Simulation summary

When the (110) surface plane of tetragonal Mo5Si3 (molybdenum silicide) (I4/mcm) (outer planes as cut: Mo2/Si/Mo2/Mo2Si2 at depths of 0.0/0.1/1.0/2.4 Å, axes: 9.7 × 9.7 × 4.9 Å) is calculated with optB88-vdW//rev-vdW-DF2 (remark: not checked against measurements), the E_vac − EF is 4.69 eV.
When wurtzite GaN containing 4.17 at.% boron relative to total cations (film orientation (0001), +3% biaxial strain, Ga46B2N48 simulation cell, one quasi-random structure) is calculated with r²SCAN (remark: the same calculation in r2SCAN+rVV10 missed its lab check), the electronic dielectric constant in the basal plane is 5.67 and the ion-clamped dielectric constant parallel to c is 5.59.
When the reaction Ru(dmpd)* + O* → Ru(CH3C(CH2)CHC(CH2)CH2)* + OH* on Ru(10-15) (dmpd: 2,4-dimethylpentadienyl) is calculated with harmonic transition-state theory on optB88-vdW//rev-vdW-DF2 (remark: the same calculation in rev-vdW-DF2 missed its lab check on barriers), the lg(kf/s⁻¹) at 200 °C, site-normalised, unit coverages is -4.8, the lg(kf/s⁻¹) at 300 °C, site-normalised, unit coverages is -1.7, the lg(kf/s⁻¹) at 400 °C, site-normalised, unit coverages is 0.5 and the log10 of the reverse rate constant in s⁻¹ at 300 °C, per site at unit coverages is 0.1.
We ran LDA on P42/nmc tetragonal Hf0.5Zr0.5O2, Gd on 6.25% of cation sites, compensating O vacancies on 1.56% of O sites (lattice-matched to the polar phase's (111) plane under +3% biaxial strain, own minimum-energy orientation, cation disorder from a single Hf15Zr15Gd2O63 SQS) (remark: the same calculation in r2SCAN+rVV10 missed its lab check; the tetragonal cell is distorted, and is tetragonal only on average) and found that its average low-frequency dielectric constant at constant strain is 29.7, its static permittivity normal to the film at fixed strain, with its fourfold axis at about 55° to the film's normal is 23.4, its lowest principal low-frequency permittivity at constant strain, electronic plus ionic is 22.2, its intermediate principal value of the clamped static dielectric tensor is 27.8 and its maximum principal value of the clamped static dielectric tensor (constant strain) is 39.1.
When a vacancy of N in free-standing monolayer h-BN is calculated with HSE06 (remark: such values missed their lab check), the charge-state transition level (1+/0) referenced to the VBM is 2.63 eV, the defect level ε(+1/0) with respect to the vacuum level is -3.94 eV, the charge-state transition level (0/1-) referenced to the VBM is 4.74 eV and the defect level ε(0/-1) with respect to the vacuum level is -1.83 eV.
When the reaction O-BCl2* + H2O + H2O → O-BCl(OH)* + HCl + H2O (co-reactant's ligand exchange; following O-H* + BCl3 → O-BCl2* + HCl; the grafted B is bonded to one O of the surface) on SiO2(101) surface (α-cristobalite) bearing 4.9 OH/nm² as single silanols (surface cell area 1.63 nm²) is calculated with ωB97M-V//r2SCAN+rVV10 with a CCSD(T) cluster correction (remark: r2SCAN+rVV10 missed its lab check on barriers), the barrier height referenced to the adsorbed state is 0.37 eV, the apparent activation energy (TS relative to the separated reactants) is -1.14 eV, the backward barrier from the adsorbed products is 0.17 eV and the energetic span of the reaction path, desorption included (largest rise from any state to a later one) is 1.00 eV.
We ran r²SCAN on an O atom (neighbours In at 2.07 Å (which has 5 O), In at 2.08 Å (4 O), In at 2.19 Å (6 O); 2.3 Å from the defect) at an O vacancy holding one H (charge +1; as H on metal; the missing O was bonded to 2 In and 1 Ga; nearest metals Ga at 1.8 Å, In at 2.2 Å, In at 2.4 Å, Ga at 3.4 Å and Zn at 3.5 Å) in a-In–Ga–Zn–O with cation ratio In:Ga:Zn = 3:1:2 (remark: such values missed their lab check; a learned potential made the glass) and found that its NQCC C_Q for ¹⁷O is 5.10 MHz and its asymmetry parameter of the nuclear quadrupole interaction is 0.30.
When layered hexagonal (held flat) Al0.67Sc0.33N with O on 6.25% of anion sites and compensating vacancies on 2.08% of cation sites (0 GPa, Al31Sc16N45O3 quasirandom supercell, single configuration) is calculated with HSE06 on r2SCAN+rVV10 geometries (remark: not checked against measurements), the VBO vs. wurtzite phase, anion-site alignment is 1.03 eV and the ΔEc relative to wurtzite (anion-aligned) is -0.43 eV.
When the reaction Cu(acac)* + Hacac(g) → Cu(acac)2* + 0.5 H2(g) at the added Cu atom (originally bonded to 3 Cu) on Cu(111) carrying one adatom (surface unit cell of 1.37 nm²) is calculated with rev-vdW-DF2//r2SCAN+rVV10 (remark: not checked against measurements; crowded by its periodic images), the reaction energy of the ligand's uptake is -0.22 eV.
We ran r2SCAN-D4 on a saddle from the learned potential OrbMol-v2 on the gas-phase ligand exchange IrCl(CO)3 + Al(CH3)3 → Ir(CH3)(CO)3 + Al(CH3)2Cl (remark: not checked against measurements; DFT didn't confirm this saddle) and found that its saddle-point electronic energy on the singlet PES relative to the reactant asymptote is -35.9 kJ/mol.
When a MoSe2(bottom)/WSe2(middle)/MoSe2(top) trilayer in AbA BaB AbA registry (stacking notation starts at the bottom, capitals mark anions, common in-plane lattice imposed on the layers) is calculated with LDA (remark: not checked against measurements), the distance between neighboring atomic planes at the interface of layers 1 and 2 from the bottom is 3.060 Å and the distance between neighboring atomic planes at the interface of layers 2 and 3 from the bottom is 3.060 Å.
When an O vacancy with added NH near the interface of amorphous Al2O3 on amorphous InGaZnO4 (6.4 Å into the amorphous InGaZnO4 from interface 1) is calculated with HSE06 (remark: one site in one model), the net spin moment, q = +1 is 1 μ_B and the maximum on-site spin moment from Hirshfeld partitioning, on N, charge state +1 is 0.68 μ_B.
We ran r2SCAN+rVV10 on the reaction HfCl4 → HfCl3* + Cl* at a full inhibitor layer of butanal (bound by butanal → C4H7O* + ½ H2; 5.6 per nm²) on clean TiN(100) (1.78 nm² surface unit cell) (remark: not checked against measurements; other bonds change too) and found that its ΔE, separated reactants → adsorbed products is -1.21 eV.
When the gas-phase reaction W(NtBu)2(OiPr)2 → W(NtBu)2(OH)(OiPr) + propene is calculated with transition-state theory on r2SCAN-D4//PBE0-D3(BJ) (remark: not checked against measurements), the log10 k∞ (s⁻¹) at 200 °C is -11.4, the log10 k∞ (s⁻¹) at 300 °C is -7.0 and the log10 k∞ (s⁻¹) at 400 °C is -3.8.
When gallium on a tantalum site at a coherent twin boundary (CTB) on (112) in cubic Ta (Im-3m) (with an in-plane translation away from the ideal structure) is calculated with PBEsol on r2SCAN geometries (remark: not checked against measurements; the reference site may not be converged), the E_seg at the site nearest the fault plane, negative for binding is -0.123 eV.
We ran optB88-vdW//rev-vdW-DF2 on the reaction SiClI* → SiI* + Cl* on Si-terminated hexagonal MoSi2(10-11) (remark: not checked against measurements; the surface itself rearranges) and found that its reaction energy at infinite separation of the adsorbed species is -0.34 eV.